Sc2CO in P-6m2 | TPSS | DOS within ~0.2 eV of E_F 0.060 states/eV per atom
ZrHgCO in P3m1 | optB88-vdW (remark: doubtful: the gap is so narrow that the bands may be inverted) | hole conductivity effective mass (directional harmonic mean) 1.369 m_0
Heusler AlTiNi2 | GGA-PBEsol | DOS within ~0.2 eV of E_F 0.854 states/eV per atom | Fermi velocity averaged over the Fermi surface 2.891 10⁵ m/s
B4N3Sb in Pmm2 | PBE+D3(BJ) | D_calc 3.220 g/cm^3 | average nearest-neighbor distance 1.490 Å | lattice constant a 2.659 Å | cell length b 6.537 Å | unit-cell edge length c 6.141 Å | avg. NN distance at the Sb site (3 neighbors) 2.247 Å